Simulation summary

According to harmonic transition-state theory on r2SCAN+rVV10//rev-vdW-DF2, the reaction N2H4* → NH2NH* + H* on Mo(110) precovered with 1.1 PhEt per nm² (1.75 nm² cell, PhEt: ethylbenzene) (remark: the same calculation in rev-vdW-DF2 missed its lab check on clean surfaces' barriers; any barrier to entering the layer is left out) has a log10 of the reactive sticking probability at 300 °C, assuming no blocking by the layer of 0.0.